Simulation summary

Crystal	Space group	System	Method	Remark	Result
Ag1 Al1	P2/m	(100) facet, film thickness 8.6 Å	PBE+D3	-	average DOS within approximately ±0.2 eV of the Fermi level 0.404 states/eV per atom
Nb2 W3	C2/m	-	AM05	-	average DOS within approximately ±0.2 eV of the Fermi level 0.490 states/eV per atom
C54 TiSi2	Fddd	(001) surface, 8.6 Å film	RPBE	-	average DOS within approximately ±0.2 eV of the Fermi level 0.771 states/eV per atom
Ir1 Mn3	P6₃/mmc	(0001) facet, film thickness 7.9 Å	r²SCAN	doubtful	average DOS within approximately ±0.2 eV of the Fermi level 1.074 states/eV per atom
Ni1 Pt1 Si2	Pmn2₁	(100) facet, film thickness 3.5 Å	r²SCAN	-	average DOS within approximately ±0.2 eV of the Fermi level 0.585 states/eV per atom
Hf3ZrN4	C2/m	(010) surface, 8.0 Å film	LDA	-	average DOS within approximately ±0.2 eV of the Fermi level 0.522 states/eV per atom
Ge2 La1 Pd2	I4/mmm	(100) facet, film thickness 8.7 Å	r²SCAN	-	average DOS within approximately ±0.2 eV of the Fermi level 0.577 states/eV per atom
CoNi2Al3	P-3m1	(10-10) surface, 14.0 Å film	r2SCAN+rVV10	-	average DOS within approximately ±0.2 eV of the Fermi level 0.592 states/eV per atom
Hf1 Se1 Te1	P-3m1	-	LDA	-	average DOS within approximately ±0.2 eV of the Fermi level 0.233 states/eV per atom
rock-salt TiC	Fm-3m	(001) facet, film thickness 12.9 Å	GGA-PBE	-	average DOS within approximately ±0.2 eV of the Fermi level 0.141 states/eV per atom
Co1 Fe1 Ni2	Pmmm	(110) facet, film thickness 4.0 Å	GGA-PBEsol	-	average DOS within approximately ±0.2 eV of the Fermi level 1.056 states/eV per atom; degree of spin polarisation around EF -62.61 %; largest atomic spin magnetic moment 2.764 Bohr magnetons
Cr1 Sb2	Pnnm	(010) facet, film thickness 6.9 Å	r²SCAN	not the ground state	average DOS within approximately ±0.2 eV of the Fermi level 0.439 states/eV per atom; degree of spin polarisation around EF 53.47 %; largest atomic spin magnetic moment 3.546 Bohr magnetons
Ag2In	R3m	(11-20) surface, 9.1 Å film	revPBE+D3(BJ)	doubtful	average DOS within approximately ±0.2 eV of the Fermi level 0.347 states/eV per atom
Ge1 Ir1	Pnma	(010) facet, film thickness 7.1 Å	LDA	-	average DOS within approximately ±0.2 eV of the Fermi level 0.515 states/eV per atom
hcp Co	P63/mmc	(0001) surface, 17.8 Å film	GGA-PBE	-	average DOS within approximately ±0.2 eV of the Fermi level 0.887 states/eV per atom; degree of spin polarisation around EF -65.95 %; largest atomic spin magnetic moment 1.833 Bohr magnetons
C1 N1 Nb2	Imm2	(100) facet, film thickness 7.4 Å	r²SCAN	-	average DOS within approximately ±0.2 eV of the Fermi level 0.654 states/eV per atom